Calculated properties

With HSE06, we obtain for BaMgSn (P6₃/mmc) a calculated electronic band gap of 0.15 eV.
With r²SCAN, we obtain for Rb₃NbF₇ (Cm) a calculated electronic band gap of 0.60 eV.
Calculations on LiAl₂PN₄ (I-42m) with r²SCAN yield a calculated electronic band gap of 3.67 eV.
With HSE06, we obtain for C15H21NO2 (P-1) a calculated electronic band gap of 5.62 eV.
Calculations on Ni₇Ge₄ (P-6m2) with r²SCAN yield a calculated electronic band gap of 0.00 eV.
With HSE06, we obtain for Sr₄SiAs₄ (P-43n) a calculated electronic band gap of 1.73 eV.
Calculations on Al₂AsP (I-42d) with HSE06 yield a calculated electronic band gap of 2.15 eV.
Calculations on Mg₂Ag₃Au₂ (C2/m) with r²SCAN yield a calculated electronic band gap of 0.00 eV.
Calculations on Tl2Pb2OsO6 (C2/m) with r²SCAN yield a calculated electronic band gap of 0.00 eV.
Calculations on (NH4)2C4N12 (C2/m) with HSE06 yield a calculated electronic band gap of 3.21 eV.
Calculations on K2Ni(CO3)2·4H2O (P21/c) with HSE06 yield a calculated electronic band gap of 5.82 eV.
Calculations on TaV₃Te₈ (P-6m2) with r²SCAN+rVV10 yield a calculated electronic band gap of 0.00 eV.